Computed values

Q: What does r2SCAN meta-GGA give for monoclinic SrCu₂GeS₄ in C2, No. 5?
A: The centroid of the occupied S 3p PDOS (E_VBM = 0) is -3.81 eV.

Q: What does r2SCAN meta-GGA give for trigonal Li₂CeCoH₈ in P3̄m1, No. 164?
A: The E above hull is 0.0 meV/atom, the cohesive energy is 3.00 eV per atom and the volumetric mass density is 3.65 g/cm³.

Task: estimate the r2SCAN+U result for Mo3O4(PO4)3 in P-1.
Answer: a-axis hole mass m_h,a 1.9 m0 and m_h* (9° from b*) 8.2 m0

Task: estimate the r2SCAN+rVV10 result for K3YNp2S6 in C2/m.
Answer: electron DOS effective mass 0.72 m0, effective density of states in the conduction band at 300 K 1.5e+19 per cm³, energy separation to the next conduction band of the same spin 0.49 eV, E_CBM(opposite spin) − E_CBM 0.36 eV, hole mass 1.4 m0 and hole density-of-states effective mass 1.6 m0

Q: What does r2SCAN meta-GGA give for rhombohedral Mg₂NiZn₃ in R3̄m, No. 166?
A: The Bader partial charge averaged over Mg sites is 1.56 e, the Bader partial charge averaged over Ni sites is -1.10 e and the Bader partial charge averaged over Zn sites is -0.67 e.

Q: What does HSE06 hybrid DFT give for rhombohedral ZnGaF₆ in R3̄, No. 148?
A: The calculated VBM–CBM gap is 1.10 eV.

Task: estimate the r2SCAN+rVV10 shifted to the HSE06 gap result for triclinic KTlRuO₄ in P1̄, No. 2.
Answer: refractive index at 589 nm at 22° to the c axis 2.38, 589 nm refractive index along an indicatrix axis inclined at 19° to b 2.67 and refractive index at 589 nm for light polarized at 43° to a 2.75

Task: estimate the r2SCAN+U result for monoclinic KMgFe(PO₄)₂ in P2₁/c, No. 14.
Answer: total magnetic moment per atom 0.00 μ_B/atom

Q: What does r2SCAN meta-GGA give for monoclinic Ca₃Zn₂Ga₄ in C2/m, No. 12?
A: The 3d orbital population per Zn atom (occupied states) is 10, the occupied Zn 3d band centre relative to E_F is -7.35 eV, the 4s orbital population per Ga atom (occupied states) is 1.4, the occupied Ga 4s band centre relative to E_F is -6.32 eV, the 4p orbital population per Ga atom (occupied states) is 3.0 and the occupied Ga 4p band centre relative to E_F is -2.13 eV.

Task: estimate the r2SCAN+rVV10 result for monoclinic C₁₀H₁₂I₄N₂Pb in P2₁/c, No. 14.
Answer: effective mass of electrons 0.50 m0

Q: What does r2SCAN meta-GGA give for Sc2TeS in P63/mmc?
A: The bare intraband plasma frequency ħω_p is 2.16 eV, the lowest of the three principal unscreened plasma energies is 1.50 eV, the lowest plasmon energy is 18.51 eV, the solar absorptivity of the opaque material is 49 %, the visible light transmission (VLT) through a 10 nm film is 39 % and the hyperbolic window width is 0.00 eV.

Q: What does r2SCAN meta-GGA give for orthorhombic MgPdTe in Pnma, No. 62?
A: The imaginary part of the interband dielectric function at 0.5 eV is 6.6, the imaginary part of the interband dielectric function at 0.75 eV is 6.9, the imaginary part of the interband dielectric function at 1 eV is 7.6, the imaginary part of the interband dielectric function at 1.25 eV is 7.8, the imaginary part of the interband dielectric function at 1.5 eV is 9.2 and the imaginary part of the interband dielectric function at 2 eV is 9.0.

Q: What does r2SCAN meta-GGA give for Y2Ni2Cu3 in C2/m?
A: The reflectance at 450 nm is 55 %, the reflectance at 550 nm is 58 %, the reflectance at 633 nm is 59 % and the reflectance at 650 nm is 59 %.

Task: estimate the r2SCAN+rVV10 result for triclinic C₆H₁₈FeHgN₄S₅Sb₂ in P1̄, No. 2.
Answer: energy separation to the next valence band of the same spin 0.71 eV

Q: What does r2SCAN+rVV10 give for Cs2Ag2Cd in R-3m?
A: The V/N is 45.9 Å³/atom.

Task: estimate the r2SCAN meta-GGA result for orthorhombic Pd₁₄AuTe in Amm2, No. 38.
Answer: Drude plasma frequency 2.83 eV, root-mean-square Fermi velocity 2.03 ×10⁵ m/s, ρ_0 × λ 15.2 ×10⁻¹⁶ Ω m², ħω_p,min 2.22 eV, largest principal plasma frequency 3.13 eV and resistivity–mean free path product along the best axis 13.4 ×10⁻¹⁶ Ω m²

Q: What does r2SCAN+rVV10 shifted to the HSE06 gap give for monoclinic C₅H₅BrN₂ in P2₁/c, No. 14?
A: The photon energy at which the direct absorption coefficient reaches 1 μm⁻¹ is 4.16 eV, the calculated optical absorption onset relative to E_g is 0.03 eV, the photon energy at which the direct absorption coefficient reaches 10 μm⁻¹ is 4.20 eV, the α at 589 nm (direct transitions only) is 0.00 per μm and the photovoltaic efficiency limit of a 0.5 μm film from direct optical transitions is 0.0 %.

Task: estimate the r2SCAN with spin–orbit coupling result for monoclinic Na₂SnSe₃ in P2₁/c, No. 14.
Answer: SOC-induced valence-band spin splitting 0.00 meV, valence-band spin-splitting coefficient α 0.00 eV Å, conduction-electron spin splitting 0.00 meV and k-linear conduction-band spin-splitting coefficient 0.00 eV Å

Task: estimate the r2SCAN meta-GGA result for tetragonal La₂Ni₄AgSi₃ in P4̄m2, No. 115.
Answer: La-5d N(E_F) per eV per La atom 0.70, La-4f N(E_F) per eV per La atom 0.083, Ni-3d N(E_F) per eV per Ni atom 0.66, Ag-4d N(E_F) per eV per Ag atom 0.11 and Si-3p N(E_F) per eV per Si atom 0.54

Q: What does r2SCAN meta-GGA give for tetragonal ScCuAg in P4/nmm, No. 129?
A: The bulk elastic modulus is 104 GPa.

Task: estimate the r2SCAN+rVV10 result for monoclinic KLiSnAs₂ in C2/m, No. 12.
Answer: electron m* (∥ b) 0.067 m0, electron m* at 10° relative to [101] 0.18 m0 and electron m* at 9° relative to [101̄] 0.36 m0

Q: What does r2SCAN meta-GGA give for C14 Laves phase DyMg2 in P63/mmc?
A: The Drude plasma frequency is 3.25 eV, the root-mean-square Fermi velocity is 3.39 ×10⁵ m/s, the ρ_0 × λ is 16.6 ×10⁻¹⁶ Ω m², the ħω_p,min is 3.04 eV, the largest principal plasma frequency is 3.35 eV and the resistivity–mean free path product along the best axis is 15.8 ×10⁻¹⁶ Ω m².

Task: estimate the r2SCAN meta-GGA result for trigonal Mg₃Cu₂ in P3̄m1, No. 164.
Answer: reflectance at 450 nm 68 %, reflectance at 550 nm 70 %, reflectance at 633 nm 71 % and reflectance at 650 nm 72 %

Task: estimate the r2SCAN meta-GGA result for trigonal Tl₃Sc(BO₃)₂ in P3̄m1, No. 164.
Answer: m_h (∥ ab) 1.7 m0

Task: estimate the r2SCAN+rVV10 result for monoclinic Li₂Ba₂USe₅ in C2/m, No. 12.
Answer: maximum sphere-projected spin moment 2.01 Bohr magnetons

Task: estimate the r2SCAN meta-GGA result for cubic Ba₂PdCmO₆ in Fm3̄m, No. 225.
Answer: V/N 14.7 Å³/atom

Q: What does r2SCAN meta-GGA give for hexagonal BaSrIn₂Sn₂ in P6₃/mmc, No. 194?
A: The density of states at the Fermi energy is 0.11 per eV per atom.

Task: estimate the r2SCAN+U result for rhombohedral RbCoAsO₄ in R3̄, No. 148.
Answer: m_h (∥ ab) 7.8 m0

Task: estimate the r2SCAN meta-GGA result for monoclinic Sr₃InSn₃ in C2/m, No. 12.
Answer: C11 61.5 GPa, C12 25.7 GPa, C13 16.5 GPa, C22 64.0 GPa, C23 23.6 GPa and C33 73.8 GPa

Task: estimate the r2SCAN+U result for NiTaO(PO4)2 in Pnma.
Answer: nearest-neighbour P–O distance 1.52 Å, nearest-neighbour Ta–O distance 1.82 Å and nearest-neighbour Ni–O distance 1.99 Å

Q: What does r2SCAN+rVV10 give for triclinic KHg₂AlBr₄ in P1, No. 1?
A: The energy separation ΔE to the next valence band is 1.60 eV.

Task: estimate the r2SCAN meta-GGA result for orthorhombic Sc₃Fe₂Si₃ in Cmcm, No. 63.
Answer: density of states at the Fermi energy 0.35 per eV per atom